{"formula": "amorphous SiO2 with 4.1 OH/nm²", "case": "RuO4 adsorbed on a full inhibitor layer of butyl(dimethylamino)dimethylsilane (bound by SiMe2(nBu)(NMe2) + H* → SiC6H15* + C2H7N; 2.1 per nm²), simulation cell cross-section 1.45 nm²", "xc": "transition-state theory on optB88-vdW//r²SCAN+rVV10", "remark": "not checked against measurements; one patch of a glass that a learned potential made; the slab has a lower form; with estimated vibrations", "Arrhenius activation energy for molecular desorption (250 °C) [eV]": 0.57, "log10 of the rate coefficient for molecular desorption in s⁻¹ at 150 °C": 8.6, "log10 of the rate coefficient for molecular desorption in s⁻¹ at 250 °C": 9.9, "log10 of the rate coefficient for molecular desorption in s⁻¹ at 350 °C": 10.8}